{"compound": "a-In–Ga–Zn–O with cation ratio In:Ga:Zn = 3:1:1", "system": "O atom (bonded to 2 In, 1 Ga and 1 Zn; 3.06 Å from the defect) at an O vacancy (charge +2; the missing O was bonded to 1 In and 2 Ga; nearest metals Ga at 2.0 Å, In at 2.1 Å, Ga at 2.3 Å, Zn at 2.7 Å and In at 3.4 Å)", "method": "LAK on r2SCAN geometries", "remark": "such values missed their lab check; a learned potential made the glass", "quadrupole coupling C_Q of ¹⁷O [MHz]": -3.78}
{"compound": "amorphous In-Zn mixed oxide with a molar In-to-Zn ratio of 1:3", "system": "O atom (bonded to 1 In and 3 Zn; 2.65 Å from the defect) at an O vacancy holding two H (charge 0; as two H on metals; the missing O was bonded to 3 In and 1 Zn; nearest metals In at 2.1 Å, Zn at 2.1 Å, In at 2.2 Å, In at 2.6 Å and Zn at 2.9 Å)", "method": "HSE06 on r2SCAN geometries", "remark": "such values missed their lab check; a learned potential made the glass", "quadrupole coupling C_Q of ¹⁷O [MHz]": 2.75}
{"compound": "amorphous In-Zn oxide (In:Zn = 5:1)", "system": "O atom (bonded to 3 In at 2.03 to 2.08 Å), defect-free, quenched sample 1", "method": "LAK on r2SCAN geometries", "remark": "such values missed their lab check; a learned potential made the glass", "quadrupole coupling C_Q of ¹⁷O [MHz]": 4.47}
{"compound": "a-InGaZnO4 cooled at a rate of 3 × 10¹² K/s", "system": "O atom (bonded to 1 Ga and 2 Zn at 1.80 to 1.92 Å), quenched, defect-free, sample ID 2", "method": "HSE06 on r2SCAN geometries", "remark": "such values missed their lab check; a learned potential made the glass", "quadrupole coupling C_Q of ¹⁷O [MHz]": 4.05}
{"compound": "a-In–Ga–Zn–O with cation ratio In:Ga:Zn = 2:1:3", "system": "O atom (bonded to 2 In and 1 Zn; to 2 In and 2 Zn without the defect; 3.88 Å from the defect) at interstitial H (charge -1; as a hydroxyl; nearest metals Ga at 2.4 Å, Zn at 2.5 Å, Zn at 2.5 Å, In at 2.5 Å and Zn at 2.6 Å)", "method": "LAK on r2SCAN geometries", "remark": "such values missed their lab check; a learned potential made the glass; it may ionize in a larger cell; metals trap two of the electrons, and in HSE06 such forms are almost never as stable as charge +1; includes a lasting rearrangement of the glass; the sign means little, as η is near 1", "quadrupole coupling C_Q of ¹⁷O [MHz]": 3.06}
{"compound": "amorphous In-Ga-Zn oxide (In:Ga:Zn = 3:1:2)", "system": "O atom (bonded to 1 In, 1 Ga and 1 Zn; 3.70 Å from the defect) at an O vacancy holding one H (charge +1; as H on metal; the missing O was bonded to 3 In; nearest metals In at 2.1 Å, In at 2.2 Å, In at 2.6 Å, Zn at 3.3 Å and Zn at 3.5 Å)", "method": "r²SCAN", "remark": "such values missed their lab check; a learned potential made the glass", "quadrupole coupling C_Q of ¹⁷O [MHz]": 3.74, "field-gradient asymmetry η": 0.66}
{"compound": "amorphous In-Ga mixed oxide with a molar In-to-Ga ratio of 1:1", "system": "O atom (bonded to 3 In; to 3 In and 1 Ga without the defect; 3.45 Å from the defect) at an O vacancy holding one H (charge -1; as H on metal; the missing O was bonded to 4 In; nearest metals In at 2.1 Å, In at 2.3 Å, In at 2.3 Å, In at 2.6 Å and Ga at 3.1 Å)", "method": "HSE06 on r2SCAN geometries", "remark": "such values missed their lab check; a learned potential made the glass; it may ionize in a larger cell; metals trap two of the electrons, and in HSE06 such forms are almost never as stable as charge +1", "quadrupole coupling C_Q of ¹⁷O [MHz]": 2.60}
{"compound": "a-In–Ga–Zn–O with cation ratio In:Ga:Zn = 2:1:1", "system": "O atom (bonded to 2 In, 1 Ga and 1 Zn; to 1 In, 1 Ga and 1 Zn without the defect; 2.95 Å from the defect) at an O vacancy holding one H (charge -1; as H on metal; the missing O was bonded to 1 In, 1 Ga and 2 Zn; nearest metals In at 1.8 Å, Zn at 2.0 Å, Zn at 2.3 Å, Ga at 2.7 Å and Ga at 3.5 Å)", "method": "LAK on r2SCAN geometries", "remark": "such values missed their lab check; a learned potential made the glass; it may ionize in a larger cell; metals trap two of the electrons, and in HSE06 such forms are almost never as stable as charge +1", "quadrupole coupling C_Q of ¹⁷O [MHz]": 2.66}
{"compound": "a-In–Ga–Zn–O with cation ratio In:Ga:Zn = 1:3:2", "system": "O atom (bonded to 1 In and 2 Ga; to 1 In, 1 Ga and 1 Zn without the defect; 3.45 Å from the defect) at an O vacancy (charge 0; the missing O was bonded to 3 Ga; nearest metals Ga at 1.4 Å, Ga at 1.6 Å, Ga at 3.3 Å, Zn at 3.3 Å and Zn at 3.3 Å)", "method": "HSE06 on r2SCAN geometries", "remark": "such values missed their lab check; a learned potential made the glass", "quadrupole coupling C_Q of ¹⁷O [MHz]": 4.49}
{"compound": "amorphous In-Ga-Zn oxide (In:Ga:Zn = 1:2:1)", "system": "O atom (bonded to 1 In and 2 Ga; to 2 In and 2 Ga without the defect; 2.70 Å from the defect) at interstitial H (charge -1; as a hydroxyl; nearest metals Ga at 2.3 Å, In at 2.5 Å, Ga at 2.6 Å, In at 2.8 Å and Ga at 2.9 Å)", "method": "r²SCAN", "remark": "such values missed their lab check; a learned potential made the glass; it may ionize in a larger cell; metals trap two of the electrons, and in HSE06 such forms are almost never as stable as charge +1; includes a lasting rearrangement of the glass", "quadrupole coupling C_Q of ¹⁷O [MHz]": 4.97, "field-gradient asymmetry η": 0.33}
{"compound": "amorphous In-Ga mixed oxide with a molar In-to-Ga ratio of 3:1", "system": "O atom (bonded to 4 In; 2.90 Å from the defect) at interstitial H (charge -1; as H on metal; nearest metals Ga at 1.5 Å, In at 2.3 Å, In at 2.5 Å, In at 3.3 Å and Ga at 3.4 Å)", "method": "HSE06 on r2SCAN geometries", "remark": "such values missed their lab check; a learned potential made the glass; usually not the lowest form at this charge; includes a lasting rearrangement of the glass", "quadrupole coupling C_Q of ¹⁷O [MHz]": 1.91}
{"compound": "a-In–Ga–Zn–O with cation ratio In:Ga:Zn = 1:1:4", "system": "O atom (bonded to 1 In and 3 Zn; 3.63 Å from the defect) at an O vacancy holding one H (charge -1; as H on metal; the missing O was bonded to 1 Ga and 2 Zn; nearest metals Ga at 1.9 Å, Zn at 2.0 Å, Zn at 2.5 Å, Zn at 3.5 Å and Zn at 3.6 Å)", "method": "LAK on r2SCAN geometries", "remark": "such values missed their lab check; a learned potential made the glass; metals trap two of the electrons, and in HSE06 such forms are almost never as stable as charge +1; includes a lasting rearrangement of the glass", "quadrupole coupling C_Q of ¹⁷O [MHz]": -3.26}
{"compound": "amorphous In-Ga-Zn oxide (In:Ga:Zn = 2:2:1)", "system": "O atom (bonded to 1 In, 2 Ga and 1 Zn; 3.13 Å from the defect) at interstitial H (charge -1; as H on metal; nearest metals In at 1.9 Å, In at 2.0 Å, Zn at 2.5 Å, Ga at 2.7 Å and Zn at 3.1 Å)", "method": "HSE06 on r2SCAN geometries", "remark": "such values missed their lab check; a learned potential made the glass; usually not the lowest form at this charge; includes a lasting rearrangement of the glass", "quadrupole coupling C_Q of ¹⁷O [MHz]": -2.44}
{"compound": "amorphous In-Zn mixed oxide with a molar In-to-Zn ratio of 1:2", "system": "O atom (bonded to 2 In and 1 Zn; to 3 In and 1 Zn without the defect; 2.16 Å from the defect) at an O vacancy (charge +2; the missing O was bonded to 3 In and 2 Zn; nearest metals Zn at 2.2 Å, In at 2.4 Å, In at 2.4 Å, Zn at 2.4 Å and In at 2.6 Å)", "method": "r²SCAN", "remark": "such values missed their lab check; a learned potential made the glass", "quadrupole coupling C_Q of ¹⁷O [MHz]": 4.36, "field-gradient asymmetry η": 0.65}
{"compound": "a-In–Ga–Zn–O with cation ratio In:Ga:Zn = 1:4:1", "system": "O atom (bonded to 3 Ga at 1.85 to 1.92 Å), quenched, defect-free, sample ID 2", "method": "r²SCAN", "remark": "such values missed their lab check; a learned potential made the glass", "quadrupole coupling C_Q of ¹⁷O [MHz]": 3.97, "field-gradient asymmetry η": 0.28}
{"compound": "a-In–Ga–Zn–O with cation ratio In:Ga:Zn = 4:2:3", "system": "O atom (bonded to 3 In and 1 Zn; 2.85 Å from the defect) at interstitial H (charge +1; as a hydroxyl; nearest metals Zn at 2.3 Å, Zn at 2.4 Å, In at 2.7 Å, In at 2.8 Å and Ga at 2.9 Å)", "method": "HSE06 on r2SCAN geometries", "remark": "such values missed their lab check; a learned potential made the glass; the structure isn't a minimum in HSE06; includes a lasting rearrangement of the glass", "quadrupole coupling C_Q of ¹⁷O [MHz]": -3.50}